Simulation summary

At the r2SCAN+rVV10 level, TlH2Br3 (C2/c) shows an electron effective mass along an axis tilted 11 degrees from [10−1] of 0.51 m0, an electron m* (∥ b) of 0.76 m0 and an electron effective mass along an axis tilted 15 degrees from [101] of 1.1 m0.